Simulation summary

## InGaZnO4 (amorphous, low density, 5.53 g/cm³), O atom (bonded to 2 Ga and 1 Zn at 1.86 to 1.96 Å), defect-free, melt-quenched sample 6
r2SCAN with semicore states results
remark: such values missed their lab check; a learned potential made the glass
nuclear quadrupole coupling constant C_Q of ¹⁷O: 6.18 MHz